Calculated properties

With rVV10, we obtain for Mo<sub>4</sub>S<sub>3</sub>SeTe<sub>4</sub> in P3m1 a bulk modulus of 45 GPa.
Calculations on Hg<sub>2</sub>GeSiAs<sub>4</sub> in I-4 with PBEsol yield a volume of 24.5 Å³/atom.
With r2SCAN, we obtain for V<sub>2</sub>Al in Fmmm a theoretical band gap of 0.00 eV.
With r2SCAN, we obtain for GdSnN in P4/nmm a bulk modulus of 43 GPa.
With SevenNet-0 (machine-learned potential), we obtain for CsMgBiBr<sub>6</sub> in P312 an energy of formation of -1.39 eV/atom.
With r2SCAN+D3(BJ), we obtain for YGa<sub>2</sub>AlN<sub>4</sub> in Pmm2 a mean electron mass of 0.24 m_e.
Calculations on CaMn<sub>2</sub>P<sub>2</sub> in P-3m1 with r2SCAN (remark: doubtful) yield an energy of formation of -0.79 eV/atom.
Calculations on HgZn<sub>3</sub>STe<sub>3</sub> in Amm2 with HSE06 yield an energy of formation of -0.55 eV/atom.
With GFN1-xTB (tight binding), we obtain for NaCu<sub>2</sub>Ag<sub>3</sub>Cl<sub>6</sub> in C2 a shear modulus (Hill average) of 4.88 GPa, a Young's modulus (Hill average) of 14.02 GPa, a highest zone-centre vibration of the computed cell of 251.4 cm⁻¹, a Poisson's ratio (Hill average) of 0.437, a longitudinal speed of sound in a polycrystal of 3.354 km/s and a transverse speed of sound in a polycrystal of 1.122 km/s.
Calculations on Pd<sub>5</sub>Sn in C2/m with r2SCAN yield a density of 11.55 g/cm³, a mean distance to the nearest neighbour of 2.787 Å, a lattice constant a of 4.849 Å, a lattice constant b of 8.474 Å, a lattice constant c of 4.807 Å and a β of the conventional cell of 108.6 °.
With HSE06, we obtain for Cd<sub>3</sub>TeS<sub>2</sub> in C2 (remark: doubtful) a lowest optical phonon at the zone centre (negative if imaginary) of 11.89 cm⁻¹.
With PBEsol, we obtain for LaAuZn<sub>2</sub>Sn in I4mm an elastic constant C33 of 106.3 GPa, an elastic constant C44 of 31.37 GPa, a Poisson's ratio (Hill average) of 0.346, a longitudinal speed of sound in a polycrystal of 3.686 km/s, a transverse speed of sound in a polycrystal of 1.789 km/s and an elastic Debye temperature of 215.4 K.